formula; space group; functional; remark; formation energy from the elements [eV/atom]
HfTiAuCu; P4mm; PET-OMat-S (machine-learned potential); -; -0.35
AlGeP; P3m1; LDA; -; -0.35
WSSe; P3m1; rVV10; -; -0.67
trigonal Zn7MgS4Se4; P3m1, No. 156; r2SCAN; -; -0.98
Hg4SSeTe2; R3m; AM05; doubtful: it includes the strain energy of another functional's geometry; -0.16
Ta4Cr3RuN4; I4mm; PET-OMat-S (machine-learned potential); -; -0.73
monoclinic CoCaS2O8; C2/m, No. 12; AM05; doubtful: it includes the strain energy of another functional's geometry; -1.63
TaNb2Mn; Immm; r2SCAN; -; 0.03
cubic Cu2Na; Fd-3m, No. 227; PET-MAD-S 1.6 (machine-learned potential); -; 0.11
Ta5VC6; P-3m1; r2SCAN; -; -0.70
trigonal GaInSb2; P3m1, No. 156; HSE06; -; -0.20
hexagonal Al3Ga2IrSc3; P-62m, No. 189; r2SCAN; -; -0.89